Calculated properties

Crystal; Space group; System; Functional; Remark; Result; experiment
zinc-blende ZnS; -; nickel substituting for zinc, μ_tot(q = 0) = 2 μB, μ_tot(q = -1) = 1 μB; HSE06; -; "(0/-) acceptor level above the valence band 2.31 eV; (0/-) acceptor level below the conduction band 1.06 eV"; ZnS (phase not stated): defect level above the valence band = 2.48 eV (for Ni, single acceptor (0/-))
beta-Ga2O3; C2/m; Se on O's site, on the O site with 3 Ga neighbours at a mean 1.91 Å, net spin 0 μB at charge +4 and 1 μB at charge +3, in a metastable form at charge +4; HSE06; "it has rearranged away from the named sites; one charge is never the lowest (negative U); an unsure charge correction"; "(4+/3+) transition level above the valence band 1.54 eV; (4+/3+) transition level below the conduction band 2.67 eV"; -